1. Y₂Co₂Ga in C2/c, monoclinic: PBEsol polycrystalline longitudinal elastic wave velocity vl 4.713 km s⁻¹, polycrystalline shear wave velocity 2.389 km s⁻¹, Debye temperature from elastic constants 306.2 K
2. CoNiCu₂ in P-6m2, hexagonal: MGGAC density of electronic states g(E) within roughly 0.4 eV on either side of the Fermi level 0.690 states/eV per atom, spin polarization near the Fermi level -48.57 %, maximum site-projected spin moment 1.960 Bohr magnetons
3. LaRuSn in C2/m: PBEsol compression modulus 82 GPa
4. Al₅AsTe₂Se₂ in Immm, orthorhombic: LDA (remark: doubtful: the cell and its end members may not have kept one structure) enthalpy of mixing ΔH_mix from the Immm end members Al₅AsSe₄ and Al₅AsTe₄ 20.50 meV atom⁻¹
5. Sr₂BiI, (11-20)-oriented slab, about 10 Å thick (on the ordered crystal's own axes), with Sb for the outermost Bi: PBEsol ionization potential 3.69 eV
6. ordered Ga₀.₈₇₅Al₀.₁₂₅As₀.₁₂₅Sb₀.₈₇₅ in R3m, rhombohedral, neutral missing Sb atom (site 2 of 7), 48-atom cell, from the pure elements: PBEsol (remark: doubtful) ΔEf 2.62 eV
7. Sn₂Ge₅C in Pm, monoclinic, neutral C self-interstitial, 32-atom cell, from the pure elements: vdW-DF2 (remark: doubtful: it includes the strain energy of another functional's geometry) ΔEf 1.96 eV
8. Cu₂WO₅ in C2/m, monoclinic, N-on-O substitution (4-fold site), 1 in 20: r2SCAN substitutional energy 3.53 eV
9. Sc₃Rh(001) in Pnma, orthorhombic, 9.0 Å film: r2SCAN surface energy γ 1.47 J/m^2
10. Pt2NiCu5 in R3m, (11-20) surface, 5.3 Å film: PBEsol density of electronic states g(E) within roughly 0.2 eV on either side of the Fermi level 0.762 states/eV per atom, spin polarization near the Fermi level -50.68 %, maximum site-projected spin moment 0.741 Bohr magnetons
11. Ti₃Cu₄Al₂(11-20) in P-3m1, trigonal, 8.5 Å film: PBEsol surface energy γ 1.92 J/m^2
12. ordered TaWS₃.₅Se₀.₅ in Cm, monoclinic: MACE-MPA-0 (machine-learned potential) (remark: doubtful: it includes the strain energy of another functional's geometry) E_form -0.90 eV atom⁻¹